Calculated properties

* Hf2SnS3Se3 (Cm): PET-OMat-S+D3(BJ) (machine-learned potential) formation energy -1.12 eV per atom